First-principles data

Compound; System; Theory; Remark; Result
amorphous InGaZnO4 of low density (5.53 g/cm³); "Ga atom (bonded to 4 O; to 5 O without the defect; 2.22 Å from the defect) at an O vacancy (charge 0; the missing O was bonded to 3 In and 1 Ga; nearest metals In at 2.2 Å, Ga at 2.2 Å, In at 2.4 Å, In at 2.8 Å and In at 3.0 Å)"; r2SCAN meta-GGA; "such values missed their lab check; a learned potential made the glass"; "quadrupole coupling C_Q of ⁷¹Ga 12.5 MHz; field-gradient asymmetry η 0.83"
amorphous Ga2O3; "Ga atom (bonded to 4 O; 3.88 Å from the defect) at interstitial H (charge -1; as a hydroxyl; nearest metals Ga at 2.2 Å, Ga at 2.7 Å, Ga at 3.0 Å, Ga at 3.2 Å and Ga at 3.3 Å)"; HSE06 on r2SCAN geometries; "such values missed their lab check; a learned potential made the glass; metals trap two of the electrons, and in HSE06 such forms are almost never as stable as charge +1; includes a lasting rearrangement of the glass"; quadrupole coupling C_Q of ⁷¹Ga 14.8 MHz
amorphous Ga-Zn-O with Ga:Zn = 5:1; "Ga atom (bonded to 4 O; 3.24 Å from the defect) at an O vacancy holding one H (charge +1; as H on metal; the missing O was bonded to 2 Ga and 2 Zn; nearest metals Ga at 1.9 Å, Zn at 2.0 Å, Zn at 2.3 Å, Ga at 2.4 Å and Ga at 3.2 Å)"; HSE06 on r2SCAN geometries; "such values missed their lab check; a learned potential made the glass"; quadrupole coupling C_Q of ⁷¹Ga 10.7 MHz
amorphous Ga-Zn-O with Ga:Zn = 1:1; "Ga atom (bonded to 4 O; 3.56 Å from the defect) at interstitial H (charge -1; as H on metal; nearest metals Zn at 1.7 Å, Zn at 1.9 Å, Ga at 2.4 Å, Ga at 3.2 Å and Zn at 3.3 Å)"; HSE06 on r2SCAN geometries; "such values missed their lab check; a learned potential made the glass; usually not the lowest form at this charge"; quadrupole coupling C_Q of ⁷¹Ga 27.9 MHz
amorphous 1:3:2 indium-gallium-zinc oxide; Ga atom (bonded to 4 O at 1.79 to 1.91 Å), quenched structure 5, no defects; r2SCAN with semicore states; "such values missed their lab check; a learned potential made the glass"; quadrupole coupling C_Q of ⁷¹Ga 24.4 MHz
amorphous In-Ga-Zn oxide (In:Ga:Zn = 2:2:1); Ga atom (bonded to 5 O at 1.84 to 2.05 Å), defect-free, quenched sample 1; LAK on r2SCAN geometries; "such values missed their lab check; a learned potential made the glass"; quadrupole coupling C_Q of ⁷¹Ga -28.6 MHz
amorphous 1:1:2 indium-gallium-zinc oxide; "Ga atom (with a share of the trapped electrons; neighbours O at 1.84, 1.86 and 1.90 Å; nearest metal Zn at 2.55 Å; 1.73 Å from the defect) at an O vacancy (charge 0; the missing O was bonded to 1 In, 1 Ga and 2 Zn; nearest metals Ga at 1.7 Å, Zn at 1.7 Å, In at 1.8 Å, Zn at 2.3 Å and In at 3.4 Å)"; LAK on r2SCAN geometries; "such values missed their lab check; a learned potential made the glass"; "quadrupole coupling C_Q of ⁷¹Ga -9.3 MHz; field-gradient asymmetry η 0.53"
amorphous In-Ga-O with In:Ga = 1:2; "Ga atom (bonded to 4 O; 3.20 Å from the defect) at an O vacancy (charge 0; the missing O was bonded to 4 Ga; nearest metals Ga at 1.8 Å, Ga at 2.1 Å, Ga at 2.3 Å, Ga at 2.3 Å and Ga at 3.2 Å)"; r2SCAN meta-GGA; "such values missed their lab check; a learned potential made the glass"; "quadrupole coupling C_Q of ⁷¹Ga -23.9 MHz; field-gradient asymmetry η 0.50"
amorphous 2:1:1 indium-gallium-zinc oxide; "Ga atom (bonded to 4 O; 3.94 Å from the defect) at an O vacancy holding one H (charge -1; as H on metal; the missing O was bonded to 3 In and 1 Ga; nearest metals In at 1.8 Å, In at 2.4 Å, Ga at 2.6 Å, In at 3.5 Å and In at 3.6 Å)"; HSE06 on r2SCAN geometries; "such values missed their lab check; a learned potential made the glass; it may ionize in a larger cell; metals trap two of the electrons, and in HSE06 such forms are almost never as stable as charge +1; includes a lasting rearrangement of the glass"; quadrupole coupling C_Q of ⁷¹Ga -7.6 MHz
amorphous In-Ga-Zn oxide (In:Ga:Zn = 1:3:6); Ga atom (bonded to 4 O at 1.78 to 1.92 Å), defect-free, quenched sample 2; r2SCAN meta-GGA; "such values missed their lab check; a learned potential made the glass"; "quadrupole coupling C_Q of ⁷¹Ga -21.6 MHz; field-gradient asymmetry η 0.29"
amorphous In-Ga-O with In:Ga = 1:1; "Ga atom (bonded to 5 O; 2.94 Å from the defect) at an O vacancy holding one H (charge -1; as H on metal; the missing O was bonded to 1 In and 2 Ga; nearest metals Ga at 1.9 Å, Ga at 2.0 Å, In at 2.2 Å, In at 3.1 Å and Ga at 3.2 Å)"; LAK on r2SCAN geometries; "such values missed their lab check; a learned potential made the glass; it may ionize in a larger cell; metals trap two of the electrons, and in HSE06 such forms are almost never as stable as charge +1"; quadrupole coupling C_Q of ⁷¹Ga -11.5 MHz
amorphous 4:2:3 indium-gallium-zinc oxide; "Ga atom (bonded to 4 O; 3.28 Å from the defect) at an O vacancy holding two H (charge 0; as two H on metals; the missing O was bonded to 3 In; nearest metals In at 1.9 Å, In at 2.2 Å, In at 2.3 Å, Zn at 2.9 Å and Zn at 3.2 Å)"; LAK on r2SCAN geometries; "such values missed their lab check; a learned potential made the glass; the sign means little, as η is near 1"; quadrupole coupling C_Q of ⁷¹Ga -17.1 MHz
amorphous Ga-Zn-O with Ga:Zn = 1:5; "Ga atom (bonded to 4 O; 3.59 Å from the defect) at an O vacancy holding one H (charge -1; as H on metal; the missing O was bonded to 1 Ga and 3 Zn; nearest metals Zn at 1.4 Å, Zn at 1.9 Å, Zn at 2.0 Å, Ga at 2.3 Å and Zn at 3.3 Å)"; r2SCAN meta-GGA; "such values missed their lab check; a learned potential made the glass; it may ionize in a larger cell; metals trap two of the electrons, and in HSE06 such forms are almost never as stable as charge +1"; "quadrupole coupling C_Q of ⁷¹Ga 5.9 MHz; field-gradient asymmetry η 0.34"
amorphous 2:3:1 indium-gallium-zinc oxide; "Ga atom (bonded to 5 O and 1 H; to 4 O without the defect; 1.87 Å from the defect) at interstitial H (charge -1; as H on metal; nearest metals Zn at 1.6 Å, Ga at 1.9 Å, Zn at 2.3 Å, Ga at 2.8 Å and Ga at 3.0 Å)"; HSE06 on r2SCAN geometries; "such values missed their lab check; a learned potential made the glass; usually not the lowest form at this charge"; quadrupole coupling C_Q of ⁷¹Ga -19.3 MHz